* slab model of the orthorhombic Pca21 Hf0.5Zr0.5O2 (001) surface (free-standing, 6 cation layers), polar axis c, Hf and Zr in alternate planes, 1×2 cell, with 2 × (OH⁻ added on the positive face and H⁺ added on the negative face), doped with 1 Sr for Hf and 1 O vacancy per 53 Å² cell, dopants in the outermost cation layer at the polarization's positive face: PBEsol on r²SCAN+rVV10 geometries (remark: not checked against measurements; includes a lasting rearrangement of the host) dopant formation energy with rock-salt SrO as source and monoclinic HfO2 as sink -1.283 eV per Sr
* slab model of the orthorhombic Pca21 ZrO2 (001) surface (free-standing, 6 cation layers), polar axis c, 1×2 cell, with 2 × (OH⁻ added on the positive face and H⁺ added on the negative face), doped with 1 Sr for Zr and 1 O vacancy per 53 Å² cell, dopants in the outermost cation layer at the polarization's positive face: PBEsol on r²SCAN+rVV10 geometries (remark: not checked against measurements) dopant formation energy with rock-salt SrO as source and monoclinic ZrO2 as sink -1.234 eV per Sr